{"formula": "glassy InGaZnO4", "case": "O atom (neighbours Ga at 1.84 Å (which has 4 O), Ga at 1.86 Å (5 O), In at 2.16 Å (5 O); 2.59 Å from the defect) at interstitial H (charge -1; as H on metal; nearest metals Zn at 1.7 Å, In at 1.9 Å, Zn at 2.7 Å, In at 2.9 Å and Ga at 3.3 Å)", "xc": "HSE06 on r2SCAN geometries", "remark": "such values missed their lab check; a learned potential made the glass; usually not the lowest form at this charge; includes a lasting rearrangement of the glass", "quadrupole coupling C_Q of ¹⁷O [MHz]": 4.73, "field-gradient asymmetry η": 0.31}
{"formula": "amorphous In-Ga-Zn oxide (In:Ga:Zn = 5:1:3)", "case": "O atom (bonded to 2 In and 1 Ga; to 3 In and 1 Ga without the defect; 3.63 Å from the defect) at interstitial H (charge -1; as a hydroxyl; nearest metals Zn at 2.6 Å, In at 2.8 Å, In at 2.9 Å, In at 3.1 Å and In at 3.1 Å)", "xc": "LAK on r2SCAN geometries", "remark": "such values missed their lab check; a learned potential made the glass; metals trap two of the electrons, and in HSE06 such forms are almost never as stable as charge +1; includes a lasting rearrangement of the glass", "quadrupole coupling C_Q of ¹⁷O [MHz]": -4.45}
{"formula": "a-In–Ga–Zn–O with cation ratio In:Ga:Zn = 2:2:1", "case": "O atom (bonded to 1 Ga and 2 Zn; 3.09 Å from the defect) at interstitial H (charge -1; as H on metal; nearest metals Zn at 1.6 Å, In at 1.9 Å, In at 3.0 Å, Zn at 3.3 Å and Zn at 3.3 Å)", "xc": "LAK on r2SCAN geometries", "remark": "such values missed their lab check; a learned potential made the glass; usually not the lowest form at this charge; includes a lasting rearrangement of the glass", "quadrupole coupling C_Q of ¹⁷O [MHz]": 3.47}
{"formula": "amorphous In-Ga-Zn oxide (In:Ga:Zn = 4:1:1)", "case": "O atom (bonded to 4 In at 2.17 to 2.53 Å), defect-free, quenched sample 1", "xc": "r2SCAN", "remark": "such values missed their lab check; a learned potential made the glass", "quadrupole coupling C_Q of ¹⁷O [MHz]": 5.53, "field-gradient asymmetry η": 0.18}
{"formula": "amorphous In-Zn mixed oxide with a molar In-to-Zn ratio of 5:1", "case": "O atom (bonded to 3 In; 3.63 Å from the defect) at an O vacancy (charge +2; the missing O was bonded to 3 In and 1 Zn; nearest metals Zn at 2.5 Å, In at 2.6 Å, In at 2.7 Å, In at 2.7 Å and In at 3.0 Å)", "xc": "LAK on r2SCAN geometries", "remark": "such values missed their lab check; a learned potential made the glass", "quadrupole coupling C_Q of ¹⁷O [MHz]": 5.01}
{"formula": "a-In–Ga–Zn–O with cation ratio In:Ga:Zn = 1:2:1", "case": "O atom (bonded to 2 In and 1 Zn at 1.93 to 2.12 Å), sample 2, generated by quenching, no defect introduced", "xc": "LAK on r2SCAN geometries", "remark": "such values missed their lab check; a learned potential made the glass", "quadrupole coupling C_Q of ¹⁷O [MHz]": 4.02}
{"formula": "a-In–Ga–Zn–O with cation ratio In:Ga:Zn = 2:1:1", "case": "O atom (bonded to 1 In, 1 Ga and 1 Zn; 2.65 Å from the defect) at interstitial H (charge -1; as H on metal; nearest metals Zn at 1.6 Å, Ga at 1.8 Å, In at 3.0 Å, In at 3.2 Å and Zn at 3.3 Å)", "xc": "HSE06 on r2SCAN geometries", "remark": "such values missed their lab check; a learned potential made the glass; usually not the lowest form at this charge", "quadrupole coupling C_Q of ¹⁷O [MHz]": 5.37}
{"formula": "a-In–Ga–Zn–O with cation ratio In:Ga:Zn = 1:1:4", "case": "O atom (of a hydroxyl; neighbours Zn at 1.96 Å (which has 4 O), Zn at 1.99 Å (5 O), In at 2.21 Å (4 O); H at 0.979 Å; 0.98 Å from the defect) at interstitial H (charge -1; as a hydroxyl; nearest metals Zn at 2.4 Å, Zn at 2.6 Å, Zn at 2.6 Å, Ga at 2.7 Å and In at 2.7 Å)", "xc": "HSE06 on r2SCAN geometries", "remark": "such values missed their lab check; a learned potential made the glass; the structure isn't a minimum in HSE06; it may ionize in a larger cell; metals trap two of the electrons, and in HSE06 such forms are almost never as stable as charge +1", "quadrupole coupling C_Q of ¹⁷O [MHz]": -5.13, "field-gradient asymmetry η": 0.12}